First-principles data

## orthorhombic Ag2SrGeS4 [I222]
DFT-r2SCAN results
formation energy from the elements: -0.9 eV atom⁻¹

## tetragonal Ga2BiSe4 [P4/nnc]
r2SCAN+rVV10 results
formation energy from the elements: -0.6 eV atom⁻¹

## monoclinic CdCu2GeTeS3 [Cm]
DFT-r2SCAN results
formation energy from the elements: -0.4 eV atom⁻¹

## tetragonal magnesium germanium nitride (MgGeN2) [I-42d]
DFT-r2SCAN results
formation energy from the elements: -0.7 eV atom⁻¹